With r²SCAN, we obtain for an O atom (bonded to 1 In and 2 Zn at 1.86 to 2.05 Å) in a-InGaZnO4 at a low density of 5.24 g/cm³ (pristine, quenched model 8) (remark: such values missed their lab check; a learned potential made the glass) a ¹⁷O quadrupolar coupling constant C_Q of 5.27 MHz and an asymmetry ηQ of the quadrupole coupling tensor of 0.44.